DFT results

Fe adatom on a freestanding 2H-WS2 monolayer was studied in HSE (remark: such sites, shapes and spins missed their lab check), where its out-of-plane height of Fe above the monolayer's outer atomic plane in the 0 charge state equals 1.51 angstrom and its Bader charge on Fe (q = 0) equals 0.51 e.